Calculated properties

1. Ag1 N1 Ni3 (space group Pm-3m), under biaxial strain of +3% in the (001) plane, other dimensions fixed: HSE lowest q = 0 optical phonon frequency ν_opt (minus sign if imaginary) 131.6 cm⁻¹
2. Hf₂CSn MAX phase: r²SCAN lowest q = 0 optical phonon frequency ν_opt (minus sign if imaginary) 53.31 cm⁻¹
3. Ag1 Ga1 Zr4 (space group I422), uniaxial strain ∥ [100]: -2.4%: r²SCAN lowest q = 0 optical phonon frequency ν_opt (minus sign if imaginary) 95.53 cm⁻¹
4. Cd1 O5 Si1 Sn1 (space group C2/c), uniaxial strain ∥ [001]: -2.4%: r²SCAN lowest q = 0 optical phonon frequency ν_opt (minus sign if imaginary) 24.58 cm⁻¹, relative permittivity ε_r (electronic contribution, averaged over directions) 3.501, zero-frequency electronic refractive index (directional average) 1.871
5. ordered AlP₀.₃₇₅As₀.₅Sb₀.₁₂₅ (space group Pm): r²SCAN lowest q = 0 optical phonon frequency ν_opt (minus sign if imaginary) 57.71 cm⁻¹
6. thorium nitride fluoride (space group R-3m), under biaxial strain of +0.75% in the (0001) plane: r²SCAN lowest q = 0 optical phonon frequency ν_opt (minus sign if imaginary) 98.37 cm⁻¹
7. Co2 Fe7 (space group P-31m): GGA-PBEsol (remark: doubtful: the cells may be in different spin or electronic states, so their differences needn't come from the stated change) lowest q = 0 optical phonon frequency ν_opt (minus sign if imaginary) 152.1 cm⁻¹
8. Ba2Lu2O5 (space group P4/mmm), at 8 GPa: r²SCAN lowest q = 0 optical phonon frequency ν_opt (minus sign if imaginary) 59.58 cm⁻¹, relative permittivity ε_r (electronic contribution, averaged over directions) 4.140, zero-frequency electronic refractive index (directional average) 2.035, Δn (n_e − n_o) 0.045